Relaxed structures from a DFT study of AlCl3 adsorbed on Al/Co-terminated CoAl(110) precovered with 3.3 CH2CHCH2 per nm²

They can include metastable forms and reference structures, such as a clean host or a free molecule. Learned potentials proposed many of the starting structures, and made any amorphous part.

A slab (Al33C9Cl3Co32H15), relaxed in rev-vdW-DF2 with the first 32 atoms held:
92
Lattice="9.8332 0 0 -3.2777 9.2708 0 0 0 25" pbc="T T F"
Al 0 0 6
Co 2.458 0 6
Al 4.917 0 6
Co 7.375 0 6
Co -0.819 2.318 6
Al 1.639 2.318 6
Co 4.097 2.318 6
Al 6.555 2.318 6
Al -1.639 4.635 6
Co 0.819 4.635 6
Al 3.278 4.635 6
Co 5.736 4.635 6
Co -2.458 6.953 6
Al 0 6.953 6
Co 2.458 6.953 6
Al 4.917 6.953 6
Co 0.819 1.159 8.007
Al 3.278 1.159 8.007
Co 5.736 1.159 8.007
Al 8.194 1.159 8.007
Al 0 3.477 8.007
Co 2.458 3.477 8.007
Al 4.917 3.477 8.007
Co 7.375 3.477 8.007
Co -0.819 5.794 8.007
Al 1.639 5.794 8.007
Co 4.097 5.794 8.007
Al 6.555 5.794 8.007
Al -1.639 8.112 8.007
Co 0.819 8.112 8.007
Al 3.278 8.112 8.007
Co 5.736 8.112 8.007
Co 2.456 0.012 9.992
Al 4.914 0.002 10.026
Al 1.625 2.313 10.009
Co 4.087 2.325 9.983
Al 6.564 2.33 10.029
Co 9.013 2.314 10.032
Al -1.638 4.631 10.043
Co 0.815 4.646 9.971
Al 3.273 4.629 10.033
Co 5.731 4.64 10.046
Co -2.441 6.937 9.985
Al 4.914 6.946 10.027
Al 0.01 6.964 10.008
Co 2.459 6.96 10.014
Co 4.103 9.263 9.997
Al 6.54 9.26 10.025
Al -1.678 8.151 11.932
Al 3.329 1.151 12.016
Co 5.766 1.198 11.974
Co 2.379 3.395 11.984
Al -0.01 3.555 12.011
Al 1.684 5.768 11.991
Al 6.616 5.79 12.026
Co -0.752 5.853 12.019
Co 5.695 8.022 12.006
Co 0.826 1.15 12.07
Al 8.212 1.107 12.06
Al 4.862 3.453 12.054
Co 7.38 3.466 12.084
Co 4.071 5.798 12.074
Co 0.781 8.12 12.091
Al 3.223 8.162 12.055
C 5.868 6.873 13.824
C 1.611 3.174 13.872
C -0.431 7.444 13.868
C 1.548 1.712 13.961
C 4.85 5.816 13.991
C -0.478 5.995 13.997
C 3.474 6.189 14.001
C 0.298 1.031 14.062
H 5.468 7.874 14.092
H -1.376 7.971 14.111
C 0.766 8.202 14.108
H 0.669 3.623 14.247
Al 6.074 1.629 14.259
H 3.291 7.232 14.292
H 2.447 1.224 14.359
H -0.551 1.621 14.427
Cl 7.486 3.436 14.434
H 2.452 3.611 14.428
H 6.792 6.686 14.394
H 0.301 0.029 14.494
H 5.152 4.876 14.464
H 2.78 5.502 14.494
H -1.359 5.597 14.511
H 0.431 5.588 14.467
H 0.633 9.197 14.54
H 1.565 7.667 14.624
Cl 7.082 0.164 15.54
Cl 4.486 2.411 15.555

A slab (Al33C9Cl3Co32H15), relaxed in rev-vdW-DF2 with the first 32 atoms held:
92
Lattice="9.8332 0 0 -3.2777 9.2708 0 0 0 25" pbc="T T F"
Al 0 0 6
Co 2.458 0 6
Al 4.917 0 6
Co 7.375 0 6
Co -0.819 2.318 6
Al 1.639 2.318 6
Co 4.097 2.318 6
Al 6.555 2.318 6
Al -1.639 4.635 6
Co 0.819 4.635 6
Al 3.278 4.635 6
Co 5.736 4.635 6
Co -2.458 6.953 6
Al 0 6.953 6
Co 2.458 6.953 6
Al 4.917 6.953 6
Co 0.819 1.159 8.007
Al 3.278 1.159 8.007
Co 5.736 1.159 8.007
Al 8.194 1.159 8.007
Al 0 3.477 8.007
Co 2.458 3.477 8.007
Al 4.917 3.477 8.007
Co 7.375 3.477 8.007
Co -0.819 5.794 8.007
Al 1.639 5.794 8.007
Co 4.097 5.794 8.007
Al 6.555 5.794 8.007
Al -1.639 8.112 8.007
Co 0.819 8.112 8.007
Al 3.278 8.112 8.007
Co 5.736 8.112 8.007
Al 0.001 0.002 10.021
Co 7.353 0.006 9.996
Co -0.813 2.307 10.04
Al 1.639 2.319 10.026
Co 4.099 2.315 9.977
Al 6.556 2.318 10.043
Co 0.829 4.63 9.972
Al 3.289 4.641 10.022
Co 5.74 4.637 10.023
Al 8.193 4.625 10.024
Co 2.467 6.946 10.003
Co -2.459 6.965 9.993
Al 0.007 6.954 10.022
Al 4.931 6.952 10.039
Co -0.818 9.267 10.007
Al 1.635 9.264 10.014
Co 5.667 1.122 12.035
Al 3.234 1.191 11.984
Al 8.135 1.154 12.019
Al 4.956 3.438 12.006
Al 0.052 3.492 12.04
Co 2.496 3.523 11.999
Co -0.829 5.762 11.971
Al 1.582 5.788 12.005
Al 6.573 5.854 12.036
Al 3.331 8.041 11.98
Co 5.783 8.184 11.996
Co 0.84 1.137 12.063
Co 7.4 3.487 12.069
Co 4.095 5.744 12.107
Al -1.57 8.071 12.057
Co 0.862 8.112 12.072
C 8.829 0.069 13.802
C 2.095 8.892 13.852
C 1.411 0.65 13.974
C 0.055 1.082 13.982
C 5.421 1.061 14.014
C 2.977 3.687 13.958
C 4.073 4.669 13.974
H 5.909 8.312 14.039
C 3.826 6.068 14.113
C 0.896 8.121 14.08
H 3.034 8.37 14.114
H 5.062 4.313 14.307
Al -1.205 5.419 14.266
H -1.727 8.865 14.252
H 7.92 0.272 14.388
Cl 7.434 3.47 14.409
H 2.059 4.064 14.428
H 2.133 1.297 14.48
H 4.523 1.478 14.49
H 6.311 1.451 14.514
H -0.206 2.024 14.476
H 3.266 2.751 14.45
H 2.823 6.325 14.473
H 1.041 7.132 14.52
H 4.621 6.663 14.57
H 0.101 8.655 14.606
Cl 7.259 6.706 15.416
Cl 0.335 4.976 15.749

A slab (Al33C9Cl3Co32H15), relaxed in rev-vdW-DF2 with the first 32 atoms held:
92
Lattice="9.8332 0 0 -3.2777 9.2708 0 0 0 25" pbc="T T F"
Al 0 0 6
Co 2.458 0 6
Al 4.917 0 6
Co 7.375 0 6
Co -0.819 2.318 6
Al 1.639 2.318 6
Co 4.097 2.318 6
Al 6.555 2.318 6
Al -1.639 4.635 6
Co 0.819 4.635 6
Al 3.278 4.635 6
Co 5.736 4.635 6
Co -2.458 6.953 6
Al 0 6.953 6
Co 2.458 6.953 6
Al 4.917 6.953 6
Co 0.819 1.159 8.007
Al 3.278 1.159 8.007
Co 5.736 1.159 8.007
Al 8.194 1.159 8.007
Al 0 3.477 8.007
Co 2.458 3.477 8.007
Al 4.917 3.477 8.007
Co 7.375 3.477 8.007
Co -0.819 5.794 8.007
Al 1.639 5.794 8.007
Co 4.097 5.794 8.007
Al 6.555 5.794 8.007
Al -1.639 8.112 8.007
Co 0.819 8.112 8.007
Al 3.278 8.112 8.007
Co 5.736 8.112 8.007
Al 0.002 0 10.021
Co 2.464 0.01 10.005
Co -0.817 2.312 10.016
Al 1.637 2.315 10.016
Co 4.083 2.317 10.002
Al 6.563 2.322 10.028
Co 5.734 4.629 10.032
Al 8.192 4.628 10.028
Co 0.816 4.654 9.982
Co -2.453 6.944 9.966
Al 4.917 6.944 10.024
Al 0.009 6.962 10.015
Co 2.462 6.951 10.022
Al 1.641 9.265 10.033
Co 4.11 9.264 9.982
Al 3.287 4.629 10.051
Al -1.683 8.119 11.95
Al 8.225 1.108 12.047
Co 5.783 1.187 11.98
Co 2.392 3.41 12.006
Al -0.006 3.535 11.978
Co -0.802 5.835 11.999
Al 1.723 5.766 12.014
Al 6.614 5.763 12.005
Co 5.73 8.061 11.997
Al 3.26 8.169 12.028
Co 0.85 1.148 12.074
Al 3.349 1.104 12.069
Al 4.864 3.441 12.065
Co 7.396 3.448 12.074
Co 4.162 5.833 12.114
Co 0.797 8.059 12.105
C 1.678 1.883 13.937
C 1.622 3.342 13.886
C 0.51 6.855 13.928
C 5.841 7.483 13.938
C -0.705 6.051 13.982
C 5.166 6.178 13.987
C 0.498 1.094 14.08
C 3.745 6.135 14.09
C 0.491 8.278 14.107
H 0.634 3.707 14.226
H 2.626 1.476 14.317
Al 6.045 1.708 14.259
H 1.419 6.336 14.261
Cl 7.571 3.399 14.412
H 5.724 5.312 14.373
H 3.281 7.08 14.408
H 6.829 7.466 14.413
H 5.239 8.282 14.393
H 0.621 0.101 14.509
H -0.395 1.599 14.467
H 2.396 3.833 14.483
H -0.567 5.085 14.473
H -1.542 6.565 14.473
H -0.462 8.682 14.477
H 3.326 5.263 14.594
H 1.348 8.719 14.618
Cl 4.514 2.724 15.463
Cl 6.859 0.252 15.671

A slab (Al33C9Cl3Co32H15), relaxed in rev-vdW-DF2 with the first 32 atoms held:
92
Lattice="9.8332 0 0 -3.2777 9.2708 0 0 0 25" pbc="T T F"
Al 0 0 6
Co 2.458 0 6
Al 4.917 0 6
Co 7.375 0 6
Co -0.819 2.318 6
Al 1.639 2.318 6
Co 4.097 2.318 6
Al 6.555 2.318 6
Al -1.639 4.635 6
Co 0.819 4.635 6
Al 3.278 4.635 6
Co 5.736 4.635 6
Co -2.458 6.953 6
Al 0 6.953 6
Co 2.458 6.953 6
Al 4.917 6.953 6
Co 0.819 1.159 8.007
Al 3.278 1.159 8.007
Co 5.736 1.159 8.007
Al 8.194 1.159 8.007
Al 0 3.477 8.007
Co 2.458 3.477 8.007
Al 4.917 3.477 8.007
Co 7.375 3.477 8.007
Co -0.819 5.794 8.007
Al 1.639 5.794 8.007
Co 4.097 5.794 8.007
Al 6.555 5.794 8.007
Al -1.639 8.112 8.007
Co 0.819 8.112 8.007
Al 3.278 8.112 8.007
Co 5.736 8.112 8.007
Co 2.464 0.002 10.014
Co -0.814 2.314 10.046
Al 1.633 2.313 10.027
Co 4.087 2.321 9.997
Al 6.564 2.329 10.029
Co 0.798 4.646 9.985
Al 3.272 4.617 10.025
Co 5.733 4.634 10.033
Al 8.189 4.635 10.044
Al 4.917 6.938 10.009
Co -2.447 6.952 9.972
Al 0.007 6.965 10.008
Co 2.47 6.954 9.992
Al 1.641 9.269 10.026
Co 4.107 9.264 9.984
Al 6.55 9.264 10.033
Al 1.688 5.77 11.932
Co 5.762 1.2 11.973
Co 2.387 3.407 12.006
Al -0.024 3.53 12.026
Al 6.633 5.812 12.015
Co -0.786 5.877 12.02
Co 5.684 8.008 11.983
Al -1.678 8.146 11.991
Al 3.253 8.158 12.016
Co 0.831 1.134 12.073
Al 3.343 1.124 12.054
Al 8.19 1.099 12.054
Al 4.862 3.475 12.059
Co 7.363 3.477 12.085
Co 4.084 5.797 12.07
Co 0.84 8.078 12.09
C 1.247 3.185 13.824
C 0.602 6.704 13.867
C 5.733 7.193 13.867
C 1.395 0.699 14.001
C 0.587 1.874 13.99
C -0.748 6.179 13.999
C 4.372 6.653 13.962
H 2.324 3.138 14.091
C 4.141 5.248 14.061
H 1.413 5.989 14.11
C 0.92 8.086 14.106
H 6.467 6.45 14.241
H 2.439 0.87 14.293
Al 6.066 1.629 14.26
Cl 7.296 3.565 14.435
H 0.764 3.994 14.394
H 4.977 4.639 14.425
H 3.618 7.34 14.363
H 5.872 8.13 14.424
H -0.4 1.847 14.463
H 3.194 4.922 14.491
H -0.831 5.215 14.511
H -1.434 6.901 14.469
H 1.902 8.289 14.539
H -2.302 9.086 14.493
H 0.151 8.661 14.624
Cl 7.338 0.39 15.548
Cl 4.35 2.085 15.545

A slab (Al33C9Cl3Co32H15), relaxed in rev-vdW-DF2 with the first 32 atoms held:
92
Lattice="9.8332 0 0 -3.2777 9.2708 0 0 0 25" pbc="T T F"
Al 0 0 6
Co 2.458 0 6
Al 4.917 0 6
Co 7.375 0 6
Co -0.819 2.318 6
Al 1.639 2.318 6
Co 4.097 2.318 6
Al 6.555 2.318 6
Al -1.639 4.635 6
Co 0.819 4.635 6
Al 3.278 4.635 6
Co 5.736 4.635 6
Co -2.458 6.953 6
Al 0 6.953 6
Co 2.458 6.953 6
Al 4.917 6.953 6
Co 0.819 1.159 8.007
Al 3.278 1.159 8.007
Co 5.736 1.159 8.007
Al 8.194 1.159 8.007
Al 0 3.477 8.007
Co 2.458 3.477 8.007
Al 4.917 3.477 8.007
Co 7.375 3.477 8.007
Co -0.819 5.794 8.007
Al 1.639 5.794 8.007
Co 4.097 5.794 8.007
Al 6.555 5.794 8.007
Al -1.639 8.112 8.007
Co 0.819 8.112 8.007
Al 3.278 8.112 8.007
Co 5.736 8.112 8.007
Co 2.447 0.012 9.988
Co -0.811 2.323 9.995
Co 4.083 2.333 10.003
Al 6.561 2.312 10.019
Co 0.812 4.633 10.013
Al 3.275 4.631 10.039
Co 5.733 4.623 9.996
Al 8.19 4.625 10.029
Co 2.482 6.945 9.988
Al 0.007 6.957 10.02
Co 7.37 6.957 9.999
Al -3.277 9.266 10.031
Al 1.637 9.264 9.995
Co 4.11 9.253 9.987
Al 1.656 2.319 10.061
Al 4.916 6.961 10.054
Co 5.724 1.094 11.911
Co 0.867 8.144 11.943
Al 8.158 1.166 11.966
Al 0.063 3.42 12.038
Al 4.979 3.406 12.031
Co -0.84 5.755 12.019
Al 1.613 5.845 11.999
Al 6.512 5.811 11.969
Al -1.571 8.081 11.998
Co 0.814 1.117 12.053
Al 3.288 1.149 12.087
Co 2.509 3.532 12.124
Co 7.416 3.474 12.115
Co 4.097 5.748 12.058
Al 3.318 8.096 12.123
Co 5.79 8.149 12.119
H -0.475 6.047 13.713
C 8.325 4.018 13.978
C 3.438 4.104 14.03
C -3.054 8.788 13.992
C 0.664 0.907 14.052
C 7.044 3.394 14.132
C 2.028 3.882 14.082
C 3.987 5.461 14.058
C 5.406 8.408 14.111
C -1.345 5.469 14.202
H -0.647 3.412 14.302
H 7.531 6.011 14.272
H -2.305 8.055 14.326
H 4.083 3.289 14.393
H 1.447 4.771 14.366
H 4.719 9.202 14.438
H 1.647 1.022 14.527
H -0.07 1.565 14.544
H 7.009 2.377 14.53
H 6.248 4.025 14.541
H 4.972 5.524 14.538
H 3.305 6.191 14.52
H 1.677 2.99 14.597
H 5.194 7.463 14.611
Cl 0.895 7.529 15.503
Al -0.598 6.047 16.071
Cl 0.206 4.323 17.032
Cl -2.285 6.935 17.036

A slab (Al32C9Co32H15), relaxed in rev-vdW-DF2 with the first 32 atoms held:
88
Lattice="9.8332 0 0 -3.2777 9.2708 0 0 0 25" pbc="T T F"
Al 0 0 6
Co 2.458 0 6
Al 4.917 0 6
Co 7.375 0 6
Co -0.819 2.318 6
Al 1.639 2.318 6
Co 4.097 2.318 6
Al 6.555 2.318 6
Al -1.639 4.635 6
Co 0.819 4.635 6
Al 3.278 4.635 6
Co 5.736 4.635 6
Co -2.458 6.953 6
Al 0 6.953 6
Co 2.458 6.953 6
Al 4.917 6.953 6
Co 0.819 1.159 8.007
Al 3.278 1.159 8.007
Co 5.736 1.159 8.007
Al 8.194 1.159 8.007
Al 0 3.477 8.007
Co 2.458 3.477 8.007
Al 4.917 3.477 8.007
Co 7.375 3.477 8.007
Co -0.819 5.794 8.007
Al 1.639 5.794 8.007
Co 4.097 5.794 8.007
Al 6.555 5.794 8.007
Al -1.639 8.112 8.007
Co 0.819 8.112 8.007
Al 3.278 8.112 8.007
Co 5.736 8.112 8.007
Al 4.922 0.012 10.023
Co -0.79 2.302 10.016
Al 1.642 2.311 10.031
Co 4.085 2.337 10.002
Al 6.558 2.317 9.997
Al -1.636 4.634 10.028
Co 0.807 4.64 9.994
Co 5.719 4.643 10.003
Co -2.456 6.949 9.988
Al 4.913 6.94 10.036
Al -0.001 6.953 10.025
Co 2.465 6.954 9.997
Co -0.82 9.269 10
Co 4.115 9.259 9.983
Al 6.551 9.268 10.044
Al 3.284 4.627 10.052
Co 5.774 1.208 11.94
Co 7.354 3.432 11.923
Al 1.682 5.756 11.95
Al 3.351 1.119 12.023
Co 2.405 3.404 12.031
Al -0.04 3.504 12.026
Al 6.623 5.751 12.006
Co 5.702 8.044 12.042
Al -1.68 8.136 11.988
Co 0.812 8.089 12.047
Al 3.234 8.162 12.004
Co 0.857 1.135 12.092
Al 8.193 1.148 12.079
Al 4.916 3.493 12.125
Co -0.788 5.842 12.1
Co 4.109 5.83 12.139
C 1.298 3.204 13.845
C 0.401 6.482 13.889
C 1.413 0.715 14.019
C 0.619 1.897 13.994
C 4.286 6.858 14.008
C 5.499 7.691 14.025
C 0.706 7.908 14.038
H 2.372 3.153 14.127
C 4.306 5.432 14.142
H 1.247 5.817 14.145
C -0.921 5.938 14.103
H 2.467 0.87 14.292
H 3.364 7.367 14.325
H 0.816 4.01 14.415
H -0.378 1.89 14.452
H 5.242 4.98 14.495
H 6.35 7.161 14.484
H 1.659 8.132 14.53
H -0.091 8.457 14.547
H 5.354 8.658 14.531
H -2.292 9.101 14.498
H -1.003 4.944 14.554
H 3.425 4.956 14.581
H -1.638 6.636 14.553
